DFT results

- RuCoGeSi, (100) film, about 14 Å thick (on the ordered crystal's own axes): GGA-PBE E<sub>vac</sub> − E<sub>F</sub> 4.32 eV
- B11 TiAg, (100) surface plane, 10.2 Å slab: GGA-PBE surface formation energy 1.59 J m⁻²
- Ti2CrN3 in P-3m1, Nb substituting for Cr, 1 in 4: r²SCAN density of states within about 0.4 eV of the Fermi energy 0.384 states/eV per atom, near-E<sub>F</sub> spin polarization 1.26 %, total magnetization of the cell 6.909 Bohr magnetons, maximum atom-resolved spin moment 2.513 Bohr magnetons
- TaRu in R-3m, Nb<sub>Ta</sub> center, 1/16 substitution: GGA-PBEsol density of states within about 0.4 eV of the Fermi energy 1.106 states/eV per atom
- zinc-blende ZnSe in F-43m, (110) surface, 14.2 Å film: PBEsol+D3(BJ) (remark: doubtful: it includes the strain energy of another functional's geometry) surface formation energy 0.71 J m⁻² [measured: surface energy = 0.6 J/m² ((110) face, fracture energy, fracture experiments)]
- Pd7Ga3 in C2/m, (010) surface, 6.2 Å film: MACE-MPA-0 (machine-learned potential) surface formation energy 1.39 J m⁻²
- SnPtS<sub>4</sub> in P2/m, nanosheet, 2-layer slab: HSE06@PBE conduction band minimum below the vacuum level 4.63 eV
- HfPtSe<sub>3</sub>Te in Pm, nanosheet, thickness 1 layer: r2SCAN+D3(BJ) (remark: doubtful) ionization potential 4.91 eV
- InGaAlAs3, (010) film, about 10 Å thick ({100} on the underlying tetragonal axes), with P for the outermost As: HSE06@PBE conduction band minimum below the vacuum level 4.03 eV
- In4Se3S, sheet: HSE06@PBE calculated largest energy gap near the Fermi level 2.530 eV, calculated energy separation between the highest filled and lowest empty states 2.530 eV
- In<sub>3</sub>Al<sub>2</sub>P<sub>5</sub> in R3m, (11-20) surface plane, 6.1 Å slab: GGA-PBE mean nearest-neighbour distance 2.435 Å, slab thickness d between the centres of the outermost atoms 4.721 Å, smallest interatomic separation 2.335 Å
- CuAl<sub>7</sub> in Cmmm, (010) surface plane, 11.5 Å slab: GGA-PBE (remark: doubtful: the k-mesh, or the interpolation on it, may be too coarse) density of states within about 0.2 eV of the Fermi energy 0.415 states/eV per atom
- AlInGaPSb<sub>2</sub> in P2<sub>1</sub>: GGA-PBEsol calculated energy separation between the highest filled and lowest empty states 0.172 eV
- PbSnTe<sub>2</sub> in C2/m, (010) surface plane, 6.9 Å slab: r2SCAN+rVV10 E<sub>vac</sub> − E<sub>F</sub> 4.48 eV
- SnGe<sub>3</sub>SSe<sub>3</sub> in R3m, Va<sub>Se</sub><sup>0</sup> center (site 2 of 3), supercell size: 32 atoms, reference: pure elements: r²SCAN defect formation energy 2.39 eV
- Ge5HfN8 in I-4, Ga substituting for Ge (site 2 of 2), 1 in 10: GGA-PBEsol (remark: doubtful) calculated largest energy gap near the Fermi level 1.645 eV
- Hf3Zr2S3Se7 in P3m1, Cl substituting for S (site 3 of 3), 1 in 9: rVV10 substitution energy E<sub>sub</sub> 0.02 eV
- Ir<sub>5</sub>Co<sub>3</sub>Al<sub>8</sub> in Amm2: PET-OMat-S (machine-learned potential) enthalpy of formation -0.82 eV/atom
- 2H-WTe2 in P63/mmc, sheet, 3 layers: GGA-PBEsol ionization potential 4.69 eV
- WGeSi in P4/nmm: LDA density of states within about 0.4 eV of the Fermi energy 0.211 states/eV per atom
- In3PSb2 in P3m1: PBE+D3(BJ) density of states within about 0.4 eV of the Fermi energy 0.070 states/eV per atom
- Al<sub>2</sub>NP in P3m1: revPBE+D3(BJ) (remark: doubtful: it includes the strain energy of another functional's geometry) enthalpy of formation -0.68 eV/atom
- hexagonal S4 V1 W1 in P-6m2, Ga incorporated on the vanadium sublattice (Ga_{V}), substitution level 1/4: PBE+D3(BJ) density of states within about 0.4 eV of the Fermi energy 0.367 states/eV per atom, near-E<sub>F</sub> spin polarization 12.50 %, total magnetization of the cell 2.364 Bohr magnetons, maximum atom-resolved spin moment 0.728 Bohr magnetons
- BC8 carbon, B<sub>C</sub> center, 1/32 substitution: GGA-PBEsol cell parameter a 4.463 Å, avg. dopant–NN distance (4 neighbors) 1.631 Å, change in cell volume per atom 0.750 %